* AlN (P63mc), ordered alloy with Y on 1 of 4 Al sites, wurtzite structure, neutral Al3YN4 cell of symmetry P3m1, Y fills whole (0001) planes: RPBE (remark: a plane has slipped, so the cell is no longer wurtzite) average lattice constant a (per host unit cell) 3.251 Å, c_avg (host-cell basis) 5.325 Å